DFT results

| Formula | Space group | Method | Perceptual lightness L* | a* (CIELAB colour) | b* coordinate in CIELAB colour space | C*_ab |
|---|---|---|---|---|---|---|
| CaAl7 | Fm-3m | r²SCAN | 93 | 0.00 | -1 | 1 |
| Pd2Au3Bi4 | C2/m | r²SCAN | 81 | -1 | 3 | 3 |
| TaNb2VN | P4/mmm | r²SCAN | 80 | 0.00 | 6 | 6 |
| SrCu5Au7 | Imm2 | r²SCAN | 83 | 3 | 8 | 9 |
| Ba3Pd4Zn4 | I-43m | r²SCAN | 73 | 0.00 | 1 | 1 |
| NaCePdSe3 | P21/m | r2SCAN+rVV10 | 60 | 1 | 4 | 4 |
| HfGa2Al | I4/mmm | r²SCAN | 78 | 0.00 | -8 | 8 |
| BaZn2SnBi | P4/nmm | r2SCAN+rVV10 | 80 | -1 | 1 | 2 |